ruthenium (Ru) (P63/mmc, no. 194), Mn_Ru-H_i pair, supercell of 96 sites, pair distance 3.55 Å, 2 shared host neighbours, H with 6 neighbouring Ru
functional: r2SCAN meta-GGA
remark: not checked against measurements; the functionals find different magnetic states; this functional magnetizes the host in some of these cells, perhaps spuriously
binding energy (positive if they attract): 0.008 eV

wurtzite gallium nitride (P63mc, no. 186), pair made of B replacing Ga and Sc replacing Ga (B_{Ga}–Sc_{Ga}), charge +1, spin 1/2, about Cs symmetry, nucleus: N with 3 Ga at 1.94 to 1.96 Å, with the most spin
functional: r²SCAN on HSE06 geometries
quadrupole coupling eQVzz/h of ¹⁴N: 4.02 MHz
net spin on the atom (in its Voronoi cell): 0.785 electrons

HI* dissociation into H* and I* on Cl-precovered, Si-terminated tetragonal WSi2(112) (4.8 Cl/nm²), A = 1.24 nm²
functional: RPBE//rev-vdW-DF2
remark: not checked against measurements; the surface itself rearranges; the layer rearranges into a higher form than its reference, and a lower one may exist
reaction energy (each species adsorbed separately): -0.71 eV

trinickel silicide (Ni3Si) (Pm-3m, no. 221), Cu diffusing by the vacancy mechanism, replacing nickel, with a nickel-site vacancy as its partner
functional: optB86b-vdW on r²SCAN geometries
remark: not checked against measurements; an upper bound; activation energies built on it missed their lab check
migration barrier (in all three dimensions): 0.98 eV
top of the highest hop in which the guest moves (above the lowest guest-vacancy pair): 0.71 eV

CH3N(CH3)CHCH2 surface species on a NiAl(100) slab with aluminum termination
functional: RPBE//rev-vdW-DF2
remark: the same calculation in rev-vdW-DF2 missed its lab check
adsorption energy (negative if bound): -1.23 eV
formation energy (against CH4(g), NH3(g) and H2(g)): 3.83 eV

interstitial C near the interface of nitrided SiO2 on 4H-SiC(11-20), 0.9 Å into the 4H-SiC from interface 2, bonded to 1 O at charge +2, bonded to 1 N + 3 Si at charge -2
functional: TASK
remark: one site in one model; not converged with the cell's size; its depth differs with its charge; the same calculation in HSE06 missed its lab check
effective correlation energy U (charge +1): 0.34 eV

gas-phase reaction [ZnMeF]2 → 2 ZnMeF
functional: a collision-limit estimate on CCSD(T)//PBE0-D3(BJ)
remark: not checked against measurements
log10 of an upper bound on the high-pressure rate constant in s⁻¹ (200 °C): 3.2
log10 of an upper bound on the high-pressure rate constant in s⁻¹ (300 °C): 5.6
log10 of an upper bound on the high-pressure rate constant in s⁻¹ (400 °C): 7.3

hexagonal boron nitride, pair made of Be replacing B and Be replacing B (Be_{B}–Be_{B}), at the measured lattice, charge 0, spin 1, about C1 symmetry, nucleus: B with 3 N at 1.42 to 1.44 Å, 1.42 Å from the atom with the most spin
functional: HSE06 hybrid DFT
remark: in a test radical the isotropic part was over 25% off the all-electron value
isotropic ¹¹B hyperfine coupling a: -11.3 MHz
axial ¹¹B hyperfine coupling b (A∥ = a + 2b): 1.91 MHz